PtNi3 (R-3m), +1.5% shear strain between [1-100] and [0001]; HISS (remark: doubtful: the cell isn't fully relaxed); theoretical band gap 0.00 eV
InBiTe2 (R3m); RS-DDH; theoretical band gap 0.55 eV
YC (R-3m), on the lattice of YB; r²SCAN+rVV10; theoretical band gap 0.00 eV
sanmartinite (WZnO4), ε_[001] = -1.2%, uniaxial; DFT-HSE06; theoretical band gap 4.41 eV
tetragonal SnBeP2 (I-42d, tetragonal); DFT-HSE06; theoretical band gap 1.67 eV
trigonal PbGaIO6 (P312, trigonal), +0.5% (0001) biaxial strain; GW (G₀W₀@HSE06); theoretical band gap 4.39 eV
Tl2MoO2S2 (C2/c); DFT-r2SCAN; theoretical band gap 2.27 eV
orthorhombic LuO3 (Cmcm, orthorhombic), under biaxial strain of +2% in the (001) plane, other dimensions fixed; r²SCAN+rVV10; theoretical band gap 0.00 eV